First-principles data

According to r²SCAN, Ti diffusion along the coincidence interface of Ru(0001) with Ta-terminated WC-type TaN(0001) (16:13 surface unit cells, twist angle 13.9°, in-plane strain in TaN of 2.2% and 2.2%) (remark: this method missed its lab check; an idealized interface) has a segregation energy, E_seg, with respect to the most stable bulk site in Ru (negative for attraction) of -0.21 eV. According to r²SCAN+rVV10, a neutral Ca atom on Al's site in clean AlN (10-10) (1.23 nm² slab cell) (remark: includes a rearrangement of the surface) has an average Ca-host bond distance d_avg (surface atomic layer) of 2.39 Å, an average bond distance ⟨r⟩ to the surrounding host atoms for Ca in the second atomic plane of 2.38 Å, an average bond distance ⟨r⟩ to the surrounding host atoms for Ca in the third atomic plane of 2.38 Å and a mean Ca-host bond length, fourth atomic layer of 2.36 Å. According to HSE06, Mg-site Zn (ZnMg) in B1 magnesium monoxide (M_tot = 1 μ_B at q = +1, M_tot = 0 μ_B at q = 0) (remark: from an extrapolated curve; such values missed their lab check) has a relaxation energy in charge state +1, from the equilibrium geometry of charge state 0 of 0.77 eV and a SHR in charge state +1, from the geometry of charge state 0 of 11. According to rev-vdW-DF2//r²SCAN+rVV10, the ligand transfer Cl* + HI → I* + HCl, which hands I to a top Hf atom (originally bonded to 4 O and 3 Cl) on m-HfO2(-111) chlorinated to 9.2 Cl per nm² (lateral cell area of 1.31 nm²) (remark: not checked against measurements; includes the strain of a crowded layer) has a pre-reaction adsorption energy, negative for a bound state of -0.24 eV and an overall reaction energy for the lowest-energy surface structure found, separated reactants to separated products of 0.27 eV. According to TASK, a vacancy on the Si site near the interface of the ZrO2/SiO2 layers on Si(001) (7.2 Å into the silicon beneath its SiO2-covered top (001) surface (interface 1), position bonded to 4 Si) (remark: one site in one model; the defect moves or rebonds away from this site; not converged with the cell's size; the same calculation in HSE06 missed its lab check) has a thermodynamic charge-state transition energy (-1/-2) from the top of the silicon valence band of 0.83 eV. According to r²SCAN with a full core hole, an O atom (neighbours Ga at 1.83 Å (which has 4 O), Ga at 1.84 Å (4 O), Zn at 2.00 Å (4 O)) in amorphous Ga-Zn oxide (Ga:Zn = 5:1) (defect-free, quenched sample 5, 1 eV broadening, energy scale calibrated to ZnO's measured peak) (remark: such values missed their lab check; a learned potential made the glass) has an O K-edge XANES onset energy at σ = 0.25 Mb of 532.83 eV, an absorption-weighted mean photon energy ⟨E⟩ at the O K edge from 528 to 548 eV of 538.41 eV, an O K-edge NEXAFS peak position (1st of 2) of 534.9 eV and a photon energy of O K-edge absorption peak 2 of 2 of 538.7 eV. According to HSE06, Ga-site Ag (AgGa) in IGZO [R3m, no. 160] (ordered host, defect in charge state 0) (remark: its small supercell probably lowers the symmetry) has an on-site force constant of Ag along the softest direction of 13.8 eV/Å², a middle eigenvalue of the on-site force-constant matrix of Ag of 13.8 eV/Å² and an on-site spring constant k_max of silver in the direction of greatest stiffness of 33.3 eV/Å². At the r²SCAN ΔSCF on r²SCAN+rVV10 geometries level, a surface Ga atom (bonded to 3 N, and to As of the adsorbate; 0.1 Å below the adsorbate-free surface's top heavy atom) beside intact adsorbed AsH3 on pristine GaN(10-10) (adsorbed at a surface density of 1.01 × 10¹⁴ per cm²) (remark: its lab check passed, but had no case like this; its calibration, in a metal, may not carry over) shows a Ga 2p3/2 BE (vs. E_vac of the adsorbate-free surface, one-point calibration to experiment) of 1121.98 eV.